Simulation summary

Sb4N6Se in Pnnm by r²SCAN -> hole mass (harmonic mean over directions) 1.846 m_e, shear modulus (Hill average) 16.49 GPa, Young's modulus (Hill average) 42.41 GPa, Poisson's ratio (Hill average) 0.286, longitudinal speed of sound in a polycrystal 3.446 km/s
PbSn₂Mg₂Te₅ in No. 107, +3% strain along [110], no Poisson relaxation by r²SCAN -> theoretical smallest direct gap 0.803 eV